Q: What does PBEsol on HSE06 geometries give for an antimony atom occupying a nitrogen lattice site (SbN) in Al1 N1 (charge +3, spin 3/2, about C3v symmetry, nucleus: Al with 4 N at 1.84 to 1.96 Å and 1 Al at 2.55 Å, 4.62 Å from the atom with the most spin, mean of 3 alike) (remark: the ground state is unsure)?
A: The e²qQ/h of ²⁷Al is -10.0 MHz and the ∫(ρ↑ − ρ↓) dV over the atom's Voronoi cell is 0.013 electrons.

Q: What does DFT-HSE06 give for a hafnium atom occupying an aluminum lattice site next to a magnesium atom occupying an aluminum lattice site (HfAl–MgAl) in theta-Al2O3 (charge -1, spin 1/2, on the Al site with 6 O at a mean 1.93 Å and the Al site with 6 O at a mean 1.93 Å, about C1 symmetry, nucleus: Al with 4 O at 1.75 to 1.80 Å, 3.01 Å from the atom with the most spin)?
A: The e²qQ/h of ²⁷Al is -5.63 MHz, the EFG asymmetry parameter η is 0.78, the ∫(ρ↑ − ρ↓) dV over the atom's Voronoi cell is 0.093 electrons, the net s-electron spin within the atom's projector augmented-wave sphere is 0.002 electrons, the Np↑ − Np↓ in the atom's PAW sphere is 0.010 electrons and the atomic d spin population ρd (PAW sphere) is 0.011 electrons.